DFT results

[DFT (r2SCAN)] Zr3AlN (Cmcm), Al 2p core level, reference: aluminium, in space group 225: BE relative to EF = 71.23 eV, chemical shift of the core level = -1.47 eV, core-level shift in the initial-state approximation = -1.56 eV, BE shift due to core-hole screening = 0.09 eV
[DFT (r2SCAN)] CaIrO3 (Cmcm), Ir 4f core level, reference: iridium, in space group 225: BE relative to EF = 61.06 eV, chemical shift of the core level = 0.26 eV, core-level shift in the initial-state approximation = 0.31 eV, BE shift due to core-hole screening = -0.04 eV